## O$_4$WZn$_2$ (C2/c, #15)
r2SCAN + SOC results
hole-band spin splitting: 0.00 meV
valence-band linear Rashba/Dresselhaus spin-splitting coefficient: 0.00 eV Å
conduction-electron spin splitting: 0.00 meV
conduction-band spin-splitting constant α: 0.00 eV Å

## O$_8$SrV$_2$Zr (P$\bar{3}$m1, #164)
r2SCAN + SOC results
hole-band spin splitting: 0.00 meV
valence-band linear Rashba/Dresselhaus spin-splitting coefficient: 0.00 eV Å
conduction-electron spin splitting: 0.00 meV
conduction-band spin-splitting constant α: 0.00 eV Å

## Cl$_5$Cs$_2$SeTa (I4mm, #107)
r2SCAN + SOC results
hole-band spin splitting: 0.00 meV
conduction-electron spin splitting: 0.00 meV

## C$_6$H$_6$ClNO$_2$ (P2$_1$/m, #11)
r2SCAN + SOC results
hole-band spin splitting: 0.00 meV
valence-band linear Rashba/Dresselhaus spin-splitting coefficient: 0.00 eV Å
conduction-electron spin splitting: 0.00 meV
conduction-band spin-splitting constant α: 0.00 eV Å

## Fr2TiS3 (Cmcm)
r2SCAN + SOC results
hole-band spin splitting: 0.00 meV
valence-band linear Rashba/Dresselhaus spin-splitting coefficient: 0.00 eV Å
conduction-electron spin splitting: 0.00 meV
conduction-band spin-splitting constant α: 0.00 eV Å

## CaAg2GeS4 (I222)
r2SCAN + SOC results
hole-band spin splitting: 0.00 meV
valence-band linear Rashba/Dresselhaus spin-splitting coefficient: 0.05 eV Å
conduction-electron spin splitting: 0.00 meV

## Zn3B7O13F (R3c)
r2SCAN + SOC results
hole-band spin splitting: 0.00 meV
conduction-electron spin splitting: 0.00 meV

## C2H8CdCl3N (P21/c)
r2SCAN + SOC results
hole-band spin splitting: 0.00 meV
valence-band linear Rashba/Dresselhaus spin-splitting coefficient: 0.00 eV Å
conduction-electron spin splitting: 0.00 meV
conduction-band spin-splitting constant α: 0.00 eV Å

## Cs2RbMgH5 (Immm)
r2SCAN + SOC results
hole-band spin splitting: 0.00 meV
valence-band linear Rashba/Dresselhaus spin-splitting coefficient: 0.00 eV Å
conduction-electron spin splitting: 0.00 meV
conduction-band spin-splitting constant α: 0.00 eV Å

## C11H16Cl2HgN4 (P-1)
r2SCAN + SOC results
hole-band spin splitting: 0.00 meV
valence-band linear Rashba/Dresselhaus spin-splitting coefficient: 0.00 eV Å
conduction-electron spin splitting: 0.00 meV
conduction-band spin-splitting constant α: 0.00 eV Å

## TlMgPS4 (P21/m)
r2SCAN + SOC results
hole-band spin splitting: 0.00 meV
valence-band linear Rashba/Dresselhaus spin-splitting coefficient: 0.00 eV Å
conduction-electron spin splitting: 0.00 meV
conduction-band spin-splitting constant α: 0.00 eV Å

## C$_{18}$H$_{26}$N$_6$O$_{10}$ (P$\bar{1}$, #2)
r2SCAN + SOC results
hole-band spin splitting: 0.00 meV
valence-band linear Rashba/Dresselhaus spin-splitting coefficient: 0.00 eV Å
conduction-electron spin splitting: 0.00 meV
conduction-band spin-splitting constant α: 0.00 eV Å

## Ge$_3$Ru$_2$ (Pbcn, #60)
r2SCAN + SOC results
hole-band spin splitting: 0.00 meV
valence-band linear Rashba/Dresselhaus spin-splitting coefficient: 0.00 eV Å
conduction-electron spin splitting: 0.00 meV
conduction-band spin-splitting constant α: 0.00 eV Å

## Bi$_2$Br$_9$Cs$_2$K (P$\bar{3}$m1, #164)
r2SCAN + SOC results
hole-band spin splitting: 0.00 meV
valence-band linear Rashba/Dresselhaus spin-splitting coefficient: 0.00 eV Å
conduction-electron spin splitting: 0.00 meV
conduction-band spin-splitting constant α: 0.00 eV Å

## CaTi2O5 (Cmcm)
r2SCAN + SOC results
hole-band spin splitting: 0.00 meV
valence-band linear Rashba/Dresselhaus spin-splitting coefficient: 0.00 eV Å
conduction-electron spin splitting: 0.00 meV
conduction-band spin-splitting constant α: 0.00 eV Å

## As$_2$BaCeO$_8$ (P$\bar{3}$, #147)
r2SCAN + SOC results
hole-band spin splitting: 0.00 meV
valence-band linear Rashba/Dresselhaus spin-splitting coefficient: 0.00 eV Å
conduction-electron spin splitting: 0.00 meV
conduction-band spin-splitting constant α: 0.00 eV Å

## Ac$_2$Br$_2$Ge (R$\bar{3}$m, #166)
r2SCAN + SOC results
hole-band spin splitting: 0.00 meV
valence-band linear Rashba/Dresselhaus spin-splitting coefficient: 0.00 eV Å
conduction-electron spin splitting: 0.00 meV
conduction-band spin-splitting constant α: 0.00 eV Å

## ordered Cs$_{0.5}$Rb$_{0.5}$InCl$_2$ (P2/m, #10)
r2SCAN + SOC results
hole-band spin splitting: 0.00 meV
valence-band linear Rashba/Dresselhaus spin-splitting coefficient: 0.00 eV Å
conduction-electron spin splitting: 0.00 meV
conduction-band spin-splitting constant α: 0.00 eV Å

## C$_8$H$_8$Br$_2$O$_2$ (P2$_1$/c, #14)
r2SCAN + SOC results
hole-band spin splitting: 0.00 meV
valence-band linear Rashba/Dresselhaus spin-splitting coefficient: 0.00 eV Å
conduction-electron spin splitting: 0.00 meV
conduction-band spin-splitting constant α: 0.00 eV Å

## F$_8$GeHg$_2$ (C2/m, #12)
r2SCAN + SOC results
hole-band spin splitting: 0.00 meV
valence-band linear Rashba/Dresselhaus spin-splitting coefficient: 0.00 eV Å
conduction-electron spin splitting: 0.00 meV
conduction-band spin-splitting constant α: 0.00 eV Å

## Fr$_2$H$_2$Pt (I4/mmm, #139)
r2SCAN + SOC results
hole-band spin splitting: 0.00 meV
valence-band linear Rashba/Dresselhaus spin-splitting coefficient: 0.00 eV Å
conduction-electron spin splitting: 0.00 meV
conduction-band spin-splitting constant α: 0.00 eV Å

## Nb9O21(PO4) (C2)
r2SCAN + SOC results
hole-band spin splitting: 3 meV
conduction-electron spin splitting: 0.00 meV

## Mg3V2O8 (Cmce)
r2SCAN + SOC results
hole-band spin splitting: 0.00 meV
valence-band linear Rashba/Dresselhaus spin-splitting coefficient: 0.00 eV Å
conduction-electron spin splitting: 0.00 meV
conduction-band spin-splitting constant α: 0.00 eV Å

## Al$_2$O$_3$ (P2$_1$/m, #11)
r2SCAN + SOC results
hole-band spin splitting: 0.00 meV
valence-band linear Rashba/Dresselhaus spin-splitting coefficient: 0.00 eV Å
conduction-electron spin splitting: 0.00 meV
conduction-band spin-splitting constant α: 0.00 eV Å